Calculations on Ga3P2As (Immm, no. 71) (keeping the In3P2As lattice) with mBEEF yield a DOS within ~0.2 eV of E_F of 0.609 states/eV per atom.

With LAK, we obtain for ZrNbO4 (R-3m, no. 166) a DOS within ~0.2 eV of E_F of 1.150 states/eV per atom.

With DFT-r2SCAN, we obtain for Au2InSn (P4/mmm, no. 123) a DOS within ~0.2 eV of E_F of 0.391 states/eV per atom, a c11 of 86.81 GPa, a c12 of 75.08 GPa, a c13 of 75.28 GPa, a c33 of 87.92 GPa and a c44 of -10.91 GPa.

With vdW-DF, we obtain for RuCoCuAl (P4mm, no. 99) (+1.5% [001]/[110] shear strain) a DOS within ~0.2 eV of E_F of 1.228 states/eV per atom, a Fermi velocity averaged over the Fermi surface of 2.556 10⁵ m/s, a DOS spin polarization near E_F of -35.26 % and a maximum local spin moment of 0.914 μB.

Calculations on Co2Ni2AgAl5 (P2/m) (at 6 GPa) with DFT-PBEsol yield a DOS within ~0.2 eV of E_F of 0.497 states/eV per atom.

Calculations on Ti4FeAl2O (P-3m1, no. 164) with DFT (LDA) yield a DOS within ~0.2 eV of E_F of 0.680 states/eV per atom and a maximum local spin moment of 0.006 μB.

With DFT-HSE06, we obtain for U3Si2Ge2 (I4/mmm, no. 139) a DOS within ~0.2 eV of E_F of 0.707 states/eV per atom.

Calculations on CaSmPd2As2 (P-3m1) with DFT-PBEsol yield a DOS within ~0.2 eV of E_F of 1.482 states/eV per atom, a DOS spin polarization near E_F of 74.46 % and a maximum local spin moment of 5.306 μB.

With DFT-r2SCAN, we obtain for Cu5Sn (R32, no. 155) (+1.5% [1-100]/[0001] shear strain) a DOS within ~0.2 eV of E_F of 0.271 states/eV per atom, an elastic strain energy of 0.454 meV atom⁻¹ and a shear stress σ_s of 0.752 GPa.

Calculations on VNiGe (P-62m, no. 189) with DFT-r2SCAN yield a DOS within ~0.2 eV of E_F of 0.508 states/eV per atom, a DOS spin polarization near E_F of -0.77 %, a maximum local spin moment of 1.536 μB and an energy relative to the Pnma phase of -35.00 meV atom⁻¹.

Calculations on NiSbSe4 (C2/m) (at 2 GPa) with rVV10 yield a DOS within ~0.2 eV of E_F of 0.591 states/eV per atom.

With DFT-HSE06, we obtain for La2BiO2 (I4/mmm) a DOS within ~0.2 eV of E_F of 0.125 states/eV per atom.

Calculations on Ni2Te (Cmcm) (on the lattice of Ni2Se) with DFT-HSE06 yield a DOS within ~0.2 eV of E_F of 0.543 states/eV per atom.

Calculations on Os2Fe4GaSn (Amm2) (-2.4% biaxial strain in the (010) plane) with DFT (LDA) yield a DOS within ~0.2 eV of E_F of 1.156 states/eV per atom, a DOS spin polarization near E_F of -29.71 % and a maximum local spin moment of 1.918 μB.

With EV93, we obtain for TiV2CrC4 (R3m, no. 160) (keeping the ZrV2CrC4 lattice) a DOS within ~0.2 eV of E_F of 0.498 states/eV per atom, a DOS spin polarization near E_F of 11.51 % and a maximum local spin moment of 1.826 μB.

With OFR2, we obtain for Ca2CoAlO6 (C2/m, no. 12) (keeping the Ca2IrAlO6 lattice) a DOS within ~0.2 eV of E_F of 0.514 states/eV per atom, a DOS spin polarization near E_F of -99.15 % and a maximum local spin moment of 1.011 μB.

Calculations on Ta2TiMoSi4 (Pmm2, no. 25) with DFT-r2SCAN yield a DOS within ~0.2 eV of E_F of 0.394 states/eV per atom.

Calculations on RuIr7 (Fm-3m, no. 225) with DFT (LDA) yield a DOS within ~0.2 eV of E_F of 0.988 states/eV per atom.

Calculations on Mg3SiO (Imma, no. 74) with DFT-r2SCAN yield a DOS within ~0.2 eV of E_F of 0.027 states/eV per atom.

Calculations on WNb2S2Te4 (P3m1, no. 156) with DFT (LDA) yield a DOS within ~0.2 eV of E_F of 0.956 states/eV per atom.

Calculations on ordered Ge0.9Sn0.1 (I-4, no. 82) ((001) plane strained biaxially by +1.6%, remaining dimensions unchanged) with DFT-r2SCAN yield a DOS within ~0.2 eV of E_F of 0.007 states/eV per atom, an elastic strain energy of 5.098 meV atom⁻¹ and a mean biaxial stress (tension positive) of 2.325 GPa.

Calculations on Cr2Co (Fd-3m) with DFT-r2SCAN (remark: doubtful: a missing or small moment may come from starting with too little spin, or none) yield a DOS within ~0.2 eV of E_F of 0.914 states/eV per atom.

With DFT-HSE06, we obtain for C15 HfW2 (Fd-3m, no. 227) a DOS within ~0.2 eV of E_F of 0.299 states/eV per atom.

With r2SCAN+SOC, we obtain for LaYFe2CSi2 (Cm, no. 8) (uniaxially strained by +2.4% along [010], zero transverse strain) a DOS within ~0.2 eV of E_F of 0.428 states/eV per atom.

Calculations on Au8Li (I4/mmm, no. 139) with DFT (LDA) yield a DOS within ~0.2 eV of E_F of 0.268 states/eV per atom.

Calculations on Mg3La3Pt2Pd (P-62m, no. 189) (under biaxial strain of -0.5% in the (0001) plane) with SCAN yield a DOS within ~0.2 eV of E_F of 0.732 states/eV per atom.

Calculations on NaZnSb (P4/nmm) (+1.5% biaxial strain in the (001) plane) with DFT-PBEsol yield a DOS within ~0.2 eV of E_F of 0.142 states/eV per atom, an elastic strain energy of 2.069 meV atom⁻¹ and a mean biaxial stress (tension positive) of 1.010 GPa.

With DFT-PBEsol, we obtain for La3Sb2Te (P-3m1, no. 164) a DOS within ~0.2 eV of E_F of 0.375 states/eV per atom, an arithmetic mean of the Voigt and Reuss shear moduli of 31.15 GPa, a Hill-averaged Young's modulus of 79.40 GPa, a c11 of 99.52 GPa, a c12 of 30.74 GPa and a c13 of 46.94 GPa.

Calculations on Hf4MnPd3 (P4/mmm, no. 123) (keeping the Ti4MnPd3 lattice) with HISS yield a DOS within ~0.2 eV of E_F of 0.603 states/eV per atom.

With HISS, we obtain for Fe6AlGe (P-6m2, no. 187) (without spin polarization) a DOS within ~0.2 eV of E_F of 0.719 states/eV per atom.

Calculations on Zr3Ni4Zn2 (C2/m, no. 12) with vdW-DF2 yield a DOS within ~0.2 eV of E_F of 0.697 states/eV per atom.

Calculations on AuCu2Li (I-4m2, no. 119) with DFT (LDA) yield a DOS within ~0.2 eV of E_F of 0.264 states/eV per atom and a Fermi velocity averaged over the Fermi surface of 9.750 10⁵ m/s.